Calculations on tetragonal MgTl2SiTe4 (100) [I-42m, no. 121] (slab thickness = 4.2 Å) with HSE06 yield an IP of 5.7 eV.